Simulation summary

Within ωB97X-D3(BJ), gaseous CH3Cl⁻ (doublet, in loosely held pieces, anion of: chloromethane) is found to have a Hirshfeld partial charge on carbon of -0.18 e, a Hirshfeld charge q(H) per atom of 0.03 e, a Hirshfeld partial charge on chlorine of -0.88 e, a spin population (Hirshfeld) of the carbon atom of 0.84, a Hirshfeld atomic spin population of each H of 0.05 and a spin population (Hirshfeld) of the chlorine atom of 0.00.

gaseous CH3Br⁻ (doublet, in loosely held pieces, anion of: bromomethane) was studied in ωB97X-D3(BJ), where its Hirshfeld partial charge on carbon equals -0.17 e, its Hirshfeld charge q(H) per atom equals 0.02 e, its Hirshfeld partial charge on bromine equals -0.90 e, its spin population (Hirshfeld) of the carbon atom equals 0.84, its Hirshfeld atomic spin population of each H equals 0.06 and its spin population (Hirshfeld) of the bromine atom equals 0.00.

gaseous COI2⁻ (doublet, anion of: diiodooxocarbon) was studied in ωB97X-D3(BJ), where its Hirshfeld partial charge on carbon equals 0.03 e, its Hirshfeld partial charge on oxygen equals -0.19 e, its Hirshfeld charge q(I) per atom equals -0.42 e, its spin population (Hirshfeld) of the carbon atom equals 0.20, its spin population (Hirshfeld) of the oxygen atom equals -0.04 and its Hirshfeld atomic spin population of each I equals 0.42.

Within ωB97X-D3(BJ), gaseous CClI (name: chloroiodomethylene) is found to have a Hirshfeld partial charge on carbon of -0.10 e, a Hirshfeld partial charge on chlorine of 0.05 e and a Hirshfeld partial charge on iodine of 0.05 e.

gaseous CHFBr2 (name: dibromofluoromethane) was studied in ωB97X-D3(BJ), where its Hirshfeld partial charge on carbon equals 0.04 e, its Hirshfeld partial charge on hydrogen equals 0.07 e, its Hirshfeld partial charge on fluorine equals -0.08 e and its Hirshfeld charge q(Br) per atom equals -0.02 e.

Within ωB97X-D3(BJ), gaseous CHFBrI⁺ (doublet, rearranged, cation of: bromofluoroiodomethane) is found to have a Hirshfeld partial charge on carbon of 0.08 e, a Hirshfeld partial charge on hydrogen of 0.11 e, a Hirshfeld partial charge on fluorine of -0.01 e, a Hirshfeld partial charge on bromine of 0.28 e, a Hirshfeld partial charge on iodine of 0.53 e and a spin population (Hirshfeld) of the carbon atom of 0.02.

gaseous CCl3Br⁻ (doublet, anion of: bromotrichloromethane) was studied in ωB97X-D3(BJ), where its Hirshfeld partial charge on carbon equals -0.08 e, its Hirshfeld charge q(Cl) per atom equals -0.10 e, its Hirshfeld partial charge on bromine equals -0.63 e, its spin population (Hirshfeld) of the carbon atom equals 0.48, its Hirshfeld atomic spin population of each Cl equals 0.07 and its spin population (Hirshfeld) of the bromine atom equals 0.30.

Within ωB97X-D3(BJ), gaseous CF2Cl2⁺ (doublet, cation of: dichlorodifluoromethane) is found to have a Hirshfeld partial charge on carbon of 0.25 e, a Hirshfeld charge q(F) per atom of 0.03 e, a Hirshfeld charge q(Cl) per atom of 0.35 e, a spin population (Hirshfeld) of the carbon atom of 0.02, a Hirshfeld atomic spin population of each F of 0.00 and a Hirshfeld atomic spin population of each Cl of 0.50.

Within ωB97X-D3(BJ), gaseous CCl2BrI⁻ (doublet, anion of: bromodichloroiodomethane) is found to have a Hirshfeld partial charge on carbon of -0.11 e, a Hirshfeld charge q(Cl) per atom of -0.11 e, a Hirshfeld partial charge on bromine of -0.12 e, a Hirshfeld partial charge on iodine of -0.56 e, a spin population (Hirshfeld) of the carbon atom of 0.41 and a Hirshfeld atomic spin population of each Cl of 0.06.

gaseous CF2Cl⁻ (singlet, anion of: chlorodifluoromethyl radical) was studied in ωB97X-D3(BJ), where its Hirshfeld partial charge on carbon equals -0.15 e, its Hirshfeld charge q(F) per atom equals -0.17 e and its Hirshfeld partial charge on chlorine equals -0.50 e.

Within ωB97X-D3(BJ), gaseous CHBrI2 (name: bromodiiodomethane) is found to have a Hirshfeld partial charge on carbon of -0.10 e, a Hirshfeld partial charge on hydrogen of 0.06 e, a Hirshfeld partial charge on bromine of -0.01 e and a Hirshfeld charge q(I) per atom of 0.03 e.

gaseous C(OH)2⁻ (doublet, in loosely held pieces, anion of: dihydroxocarbon) was studied in ωB97X-D3(BJ), where its Hirshfeld partial charge on carbon equals -0.12 e and its spin population (Hirshfeld) of the carbon atom equals 0.59.

gaseous CFBrI (name: bromofluoroiodomethyl radical) was studied in ωB97X-D3(BJ), where its Hirshfeld partial charge on carbon equals -0.02 e, its Hirshfeld partial charge on fluorine equals -0.06 e, its Hirshfeld partial charge on bromine equals 0.02 e, its Hirshfeld partial charge on iodine equals 0.06 e, its spin population (Hirshfeld) of the carbon atom equals 0.62 and its spin population (Hirshfeld) of the fluorine atom equals 0.11.

gaseous CH3Br⁺ (doublet, cation of: bromomethane) was studied in ωB97X-D3(BJ), where its Hirshfeld partial charge on carbon equals 0.01 e, its least positive hydrogen partial atomic charge (Hirshfeld) equals 0.11 e, its max. Hirshfeld charge on one H atom equals 0.13 e, its Hirshfeld partial charge on bromine equals 0.64 e, its spin population (Hirshfeld) of the carbon atom equals 0.05 and its lowest Hirshfeld spin population among the hydrogen atoms equals 0.01.

Within ωB97X-D3(BJ), gaseous CH2Cl2 (name: dichloromethane) is found to have a Hirshfeld partial charge on carbon of -0.03 e, a Hirshfeld charge q(H) per atom of 0.07 e and a Hirshfeld charge q(Cl) per atom of -0.05 e.

gaseous CHBrI2⁻ (doublet, anion of: bromodiiodomethane) was studied in ωB97X-D3(BJ), where its Hirshfeld partial charge on carbon equals -0.19 e, its Hirshfeld partial charge on hydrogen equals 0.03 e, its Hirshfeld partial charge on bromine equals -0.13 e, its least positive iodine partial atomic charge (Hirshfeld) equals -0.58 e, its max. Hirshfeld charge on one I atom equals -0.14 e and its spin population (Hirshfeld) of the carbon atom equals 0.44.

gaseous CHBr⁺ (doublet, cation of: bromomethylene) was studied in ωB97X-D3(BJ), where its Hirshfeld partial charge on carbon equals 0.25 e, its Hirshfeld partial charge on hydrogen equals 0.18 e, its Hirshfeld partial charge on bromine equals 0.58 e, its spin population (Hirshfeld) of the carbon atom equals 0.72, its spin population (Hirshfeld) of the hydrogen atom equals 0.06 and its spin population (Hirshfeld) of the bromine atom equals 0.22.

Within ωB97X-D3(BJ), gaseous HCOCl (name: formyl chloride) is found to have a Hirshfeld partial charge on carbon of 0.15 e, a Hirshfeld partial charge on oxygen of -0.20 e, a Hirshfeld partial charge on hydrogen of 0.09 e and a Hirshfeld partial charge on chlorine of -0.03 e.

gaseous CFClI⁻ (singlet, anion of: chlorofluoroiodomethyl radical) was studied in ωB97X-D3(BJ), where its Hirshfeld partial charge on carbon equals -0.16 e, its Hirshfeld partial charge on fluorine equals -0.13 e, its Hirshfeld partial charge on chlorine equals -0.26 e and its Hirshfeld partial charge on iodine equals -0.45 e.

Within ωB97X-D3(BJ), gaseous CH2FCl⁻ (doublet, in loosely held pieces, anion of: chlorofluoromethane) is found to have a Hirshfeld partial charge on carbon of -0.07 e, a Hirshfeld charge q(H) per atom of 0.03 e, a Hirshfeld partial charge on fluorine of -0.13 e, a Hirshfeld partial charge on chlorine of -0.86 e, a spin population (Hirshfeld) of the carbon atom of 0.77 and a Hirshfeld atomic spin population of each H of 0.05.